At the r2SCAN+rVV10 level, AgRb3Cs4Cl8 (C2/m, monoclinic) shows a mean Bader basin volume (Cs) of 39.2 Å³, a mean Bader basin volume (Rb) of 28.1 Å³, a mean Bader basin volume (Ag) of 24.0 Å³ and a mean Bader basin volume (Cl) of 37.2 Å³. At the r2SCAN+rVV10 level, TmOI (P4/nmm) shows a mean Bader basin volume (Tm) of 13.6 Å³, a mean Bader basin volume (O) of 12.0 Å³ and a mean Bader basin volume (I) of 42.3 Å³. At the r²SCAN level, PdY4PSe2 (P2/m, monoclinic) shows a mean Bader basin volume (Y) of 15.8 Å³, a mean Bader basin volume (Pd) of 32.5 Å³, a mean Bader basin volume (P) of 31.1 Å³ and a mean Bader basin volume (Se) of 32.2 Å³. According to r²SCAN, Ir5Sc2GeSi2 (P4/mbm, tetragonal) has a mean Bader basin volume (Sc) of 9.9 Å³, a mean Bader basin volume (Ir) of 20.4 Å³, a mean Bader basin volume (Ge) of 13.5 Å³ and a mean Bader basin volume (Si) of 8.2 Å³. According to r²SCAN, AlGa5La12 (Immm, orthorhombic) has a mean Bader basin volume (La) of 31.0 Å³, a mean Bader basin volume (Ga) of 31.4 Å³ and a mean Bader basin volume (Al) of 44.4 Å³. According to r2SCAN+rVV10, ErCsGeSe3 (P21/m, monoclinic) has a mean Bader basin volume (Cs) of 37.2 Å³, a mean Bader basin volume (Er) of 15.4 Å³, a mean Bader basin volume (Ge) of 19.5 Å³ and a mean Bader basin volume (Se) of 36.7 Å³. According to r2SCAN+rVV10, HgMgSe2 (P21/m, monoclinic) has a mean Bader basin volume (Mg) of 6.2 Å³, a mean Bader basin volume (Hg) of 25.6 Å³ and a mean Bader basin volume (Se) of 32.6 Å³. At the r2SCAN+U level, BaBi2CoO10P2 (P21/c, monoclinic) shows a mean Bader basin volume (Ba) of 23.9 Å³, a mean Bader basin volume (Bi) of 18.5 Å³, a mean Bader basin volume (Co) of 9.2 Å³, a mean Bader basin volume (P) of 2.8 Å³ and a mean Bader basin volume (O) of 14.5 Å³. At the r²SCAN level, Zr3BTe (Cmcm, orthorhombic) shows a mean Bader basin volume (Zr) of 16.6 Å³, a mean Bader basin volume (B) of 17.6 Å³ and a mean Bader basin volume (Te) of 30.3 Å³. At the r²SCAN level, Y3PdGa12 (P4/mmm) shows a mean Bader basin volume (Y) of 15.4 Å³, a mean Bader basin volume (Pd) of 18.4 Å³ and a mean Bader basin volume (Ga) of 19.2 Å³. At the r²SCAN level, GaAuRb2H6 (Cm, monoclinic) shows a mean Bader basin volume (Rb) of 29.2 Å³, a mean Bader basin volume (Au) of 36.7 Å³, a mean Bader basin volume (Ga) of 16.7 Å³ and a mean Bader basin volume (H) of 11.6 Å³. According to r²SCAN, V2BaO6 (P21/c, monoclinic) has a mean Bader basin volume (Ba) of 23.8 Å³, a mean Bader basin volume (V) of 6.8 Å³ and a mean Bader basin volume (O) of 13.8 Å³. At the r2SCAN+rVV10 level, EuCl2·2H2O (C2/c, monoclinic) shows a mean Bader basin volume (Eu) of 19.2 Å³, a mean Bader basin volume (O) of 15.8 Å³, a mean Bader basin volume (H) of 1.9 Å³ and a mean Bader basin volume (Cl) of 28.7 Å³. At the r²SCAN level, UScAcO6 (P-31c, trigonal) shows a mean Bader basin volume (Sc) of 8.5 Å³, a mean Bader basin volume (Ac) of 23.1 Å³, a mean Bader basin volume (U) of 14.3 Å³ and a mean Bader basin volume (O) of 16.1 Å³. At the r2SCAN+rVV10 level, C10H15ClN4O2S (P-1) shows a mean Bader basin volume (C) of 8.6 Å³, a mean Bader basin volume (H) of 5.1 Å³, a mean Bader basin volume (O) of 16.1 Å³, a mean Bader basin volume (N) of 12.7 Å³, a mean Bader basin volume (S) of 29.0 Å³ and a mean Bader basin volume (Cl) of 36.2 Å³. According to r²SCAN, Ag2RhMg8 (C2/m, monoclinic) has a mean Bader basin volume (Mg) of 7.9 Å³, a mean Bader basin volume (Rh) of 58.0 Å³ and a mean Bader basin volume (Ag) of 46.0 Å³.